{"formula": "cubic InZnPt", "sg": "F-43m, No. 216", "xc": "r2SCAN", "400–700 nm absorption cross section per volume of a sphere in water in the small-particle limit [μm²/μm³]": 29, "700–1350 nm absorption cross section per volume of a sphere in water in the small-particle limit [μm²/μm³]": 2.1}
{"formula": "Mg3Pd2PtGa3", "sg": "P-62m", "xc": "r2SCAN", "400–700 nm absorption cross section per volume of a sphere in water in the small-particle limit [μm²/μm³]": 17, "700–1350 nm absorption cross section per volume of a sphere in water in the small-particle limit [μm²/μm³]": 2.6}
{"formula": "YAuSi3", "sg": "P2/m", "xc": "r2SCAN", "400–700 nm absorption cross section per volume of a sphere in water in the small-particle limit [μm²/μm³]": 11, "700–1350 nm absorption cross section per volume of a sphere in water in the small-particle limit [μm²/μm³]": 4.8}
{"formula": "hexagonal Al2Ir3Y", "sg": "P6/mmm, No. 191", "xc": "r2SCAN", "400–700 nm absorption cross section per volume of a sphere in water in the small-particle limit [μm²/μm³]": 18, "700–1350 nm absorption cross section per volume of a sphere in water in the small-particle limit [μm²/μm³]": 4.8}
{"formula": "Y4PdAl12", "sg": "Im-3m", "xc": "r2SCAN", "400–700 nm absorption cross section per volume of a sphere in water in the small-particle limit [μm²/μm³]": 12, "700–1350 nm absorption cross section per volume of a sphere in water in the small-particle limit [μm²/μm³]": 4.4}
{"formula": "Sr2MgRh2", "sg": "Immm", "xc": "r2SCAN", "400–700 nm absorption cross section per volume of a sphere in water in the small-particle limit [μm²/μm³]": 19, "700–1350 nm absorption cross section per volume of a sphere in water in the small-particle limit [μm²/μm³]": 7.6}
{"formula": "monoclinic TaZr2C2", "sg": "C2/c, No. 15", "xc": "r2SCAN", "400–700 nm absorption cross section per volume of a sphere in water in the small-particle limit [μm²/μm³]": 15, "700–1350 nm absorption cross section per volume of a sphere in water in the small-particle limit [μm²/μm³]": 6.6}
{"formula": "trigonal InMg2Sr3", "sg": "P-3m1, No. 164", "xc": "r2SCAN", "400–700 nm absorption cross section per volume of a sphere in water in the small-particle limit [μm²/μm³]": 31, "700–1350 nm absorption cross section per volume of a sphere in water in the small-particle limit [μm²/μm³]": 8.3}
{"formula": "hexagonal Pd6MgAs4", "sg": "P-6m2, No. 187", "xc": "r2SCAN", "400–700 nm absorption cross section per volume of a sphere in water in the small-particle limit [μm²/μm³]": 19, "700–1350 nm absorption cross section per volume of a sphere in water in the small-particle limit [μm²/μm³]": 5.6}
{"formula": "NiIrO4", "sg": "I41md", "xc": "r2SCAN+U", "400–700 nm absorption cross section per volume of a sphere in water in the small-particle limit [μm²/μm³]": 33, "700–1350 nm absorption cross section per volume of a sphere in water in the small-particle limit [μm²/μm³]": 10}
{"formula": "orthorhombic GaZn5Ca6", "sg": "Cmmm, No. 65", "xc": "r2SCAN", "400–700 nm absorption cross section per volume of a sphere in water in the small-particle limit [μm²/μm³]": 30, "700–1350 nm absorption cross section per volume of a sphere in water in the small-particle limit [μm²/μm³]": 6.9}
{"formula": "Cu2Au3Ge", "sg": "P4/mmm", "xc": "r2SCAN", "400–700 nm absorption cross section per volume of a sphere in water in the small-particle limit [μm²/μm³]": 18, "700–1350 nm absorption cross section per volume of a sphere in water in the small-particle limit [μm²/μm³]": 2.4}
{"formula": "rhombohedral Pt3ZnO8", "sg": "R-3m, No. 166", "xc": "r2SCAN+rVV10", "400–700 nm absorption cross section per volume of a sphere in water in the small-particle limit [μm²/μm³]": 6.1, "700–1350 nm absorption cross section per volume of a sphere in water in the small-particle limit [μm²/μm³]": 7.0}
{"formula": "tetragonal ScY2As2", "sg": "P4/mbm, No. 127", "xc": "r2SCAN", "400–700 nm absorption cross section per volume of a sphere in water in the small-particle limit [μm²/μm³]": 12, "700–1350 nm absorption cross section per volume of a sphere in water in the small-particle limit [μm²/μm³]": 5.6}
{"formula": "trigonal Zn3Cu8Ca", "sg": "P3m1, No. 156", "xc": "r2SCAN", "400–700 nm absorption cross section per volume of a sphere in water in the small-particle limit [μm²/μm³]": 20, "700–1350 nm absorption cross section per volume of a sphere in water in the small-particle limit [μm²/μm³]": 2.2}
{"formula": "orthorhombic NiZr3S", "sg": "Pnma, No. 62", "xc": "r2SCAN", "400–700 nm absorption cross section per volume of a sphere in water in the small-particle limit [μm²/μm³]": 15, "700–1350 nm absorption cross section per volume of a sphere in water in the small-particle limit [μm²/μm³]": 4.8}
{"formula": "hexagonal GaNb2Ti2C3", "sg": "P63/mmc, No. 194", "xc": "r2SCAN", "400–700 nm absorption cross section per volume of a sphere in water in the small-particle limit [μm²/μm³]": 14, "700–1350 nm absorption cross section per volume of a sphere in water in the small-particle limit [μm²/μm³]": 3.8}
{"formula": "hexagonal PtLuAs", "sg": "P63/mmc, No. 194", "xc": "r2SCAN", "400–700 nm absorption cross section per volume of a sphere in water in the small-particle limit [μm²/μm³]": 16, "700–1350 nm absorption cross section per volume of a sphere in water in the small-particle limit [μm²/μm³]": 6.3}
{"formula": "monoclinic Sc4SiPSe2", "sg": "P2/m, No. 10", "xc": "r2SCAN", "400–700 nm absorption cross section per volume of a sphere in water in the small-particle limit [μm²/μm³]": 16, "700–1350 nm absorption cross section per volume of a sphere in water in the small-particle limit [μm²/μm³]": 6.7}
{"formula": "Ca2RuSn2", "sg": "C2/m", "xc": "r2SCAN", "400–700 nm absorption cross section per volume of a sphere in water in the small-particle limit [μm²/μm³]": 20, "700–1350 nm absorption cross section per volume of a sphere in water in the small-particle limit [μm²/μm³]": 6.7}
{"formula": "tetragonal Ir3RhTi4", "sg": "I4/mmm, No. 139", "xc": "r2SCAN", "400–700 nm absorption cross section per volume of a sphere in water in the small-particle limit [μm²/μm³]": 8.9, "700–1350 nm absorption cross section per volume of a sphere in water in the small-particle limit [μm²/μm³]": 5.2}
{"formula": "tetragonal PtNi9Ge2", "sg": "P4/mmm, No. 123", "xc": "r2SCAN", "400–700 nm absorption cross section per volume of a sphere in water in the small-particle limit [μm²/μm³]": 16, "700–1350 nm absorption cross section per volume of a sphere in water in the small-particle limit [μm²/μm³]": 3.4}
{"formula": "La12Ni6Ga", "sg": "Im-3", "xc": "r2SCAN", "400–700 nm absorption cross section per volume of a sphere in water in the small-particle limit [μm²/μm³]": 18, "700–1350 nm absorption cross section per volume of a sphere in water in the small-particle limit [μm²/μm³]": 4.4}
{"formula": "La2Ni3CuGe4", "sg": "P-4m2", "xc": "r2SCAN", "400–700 nm absorption cross section per volume of a sphere in water in the small-particle limit [μm²/μm³]": 19, "700–1350 nm absorption cross section per volume of a sphere in water in the small-particle limit [μm²/μm³]": 7.9}
{"formula": "tetragonal ZnLa2As4", "sg": "I-4m2, No. 119", "xc": "r2SCAN", "400–700 nm absorption cross section per volume of a sphere in water in the small-particle limit [μm²/μm³]": 13, "700–1350 nm absorption cross section per volume of a sphere in water in the small-particle limit [μm²/μm³]": 8.4}
{"formula": "hexagonal Al3Cu2MnTi3", "sg": "P-62m, No. 189", "xc": "r2SCAN", "400–700 nm absorption cross section per volume of a sphere in water in the small-particle limit [μm²/μm³]": 13, "700–1350 nm absorption cross section per volume of a sphere in water in the small-particle limit [μm²/μm³]": 3.4}
{"formula": "tetragonal Cu2PdNi", "sg": "P4/mmm, No. 123", "xc": "r2SCAN", "400–700 nm absorption cross section per volume of a sphere in water in the small-particle limit [μm²/μm³]": 18, "700–1350 nm absorption cross section per volume of a sphere in water in the small-particle limit [μm²/μm³]": 4.0}
{"formula": "Sr3Zn3Ga8", "sg": "Immm", "xc": "r2SCAN", "400–700 nm absorption cross section per volume of a sphere in water in the small-particle limit [μm²/μm³]": 11, "700–1350 nm absorption cross section per volume of a sphere in water in the small-particle limit [μm²/μm³]": 4.1}
{"formula": "Ta4AuC2P", "sg": "P-6m2", "xc": "r2SCAN", "400–700 nm absorption cross section per volume of a sphere in water in the small-particle limit [μm²/μm³]": 15, "700–1350 nm absorption cross section per volume of a sphere in water in the small-particle limit [μm²/μm³]": 4.2}
{"formula": "Tc3Ru", "sg": "P63/mmc", "xc": "r2SCAN", "400–700 nm absorption cross section per volume of a sphere in water in the small-particle limit [μm²/μm³]": 6.4, "700–1350 nm absorption cross section per volume of a sphere in water in the small-particle limit [μm²/μm³]": 3.3}
{"formula": "tetragonal SnIn9Te6", "sg": "I4/m, No. 87", "xc": "r2SCAN+rVV10", "400–700 nm absorption cross section per volume of a sphere in water in the small-particle limit [μm²/μm³]": 9.4, "700–1350 nm absorption cross section per volume of a sphere in water in the small-particle limit [μm²/μm³]": 2.2}
{"formula": "tetragonal Pt5MgSc4", "sg": "P4/mmm, No. 123", "xc": "r2SCAN", "400–700 nm absorption cross section per volume of a sphere in water in the small-particle limit [μm²/μm³]": 33, "700–1350 nm absorption cross section per volume of a sphere in water in the small-particle limit [μm²/μm³]": 5.0}